Calculated properties

Within HSE06, a Ta_Ga center in zinc-blende GaAs [F-43m, No. 216] (charge 0, spin 1, about Td symmetry, nucleus: As with 4 Ga at 2.45 to 2.46 Å, 6.2 Å from the atom with the most spin, mean of 12 alike) is found to have an eQV_zz/h at the ⁷⁵As nucleus of -2.04 MHz, an EFG asymmetry parameter η of 0.64 and a net unpaired spin inside the atomic Voronoi polyhedron of 0.003 electrons.